[DFT-r2SCAN] m-hafnium dioxide, Hf-site Ta next to an interstitial H atom, charge 0, atom: Ta with 1 H at 1.73 Å and 7 O at 1.97 to 2.29 Å, part of the defect: ground-state Bader charge of Ta = 2.76 e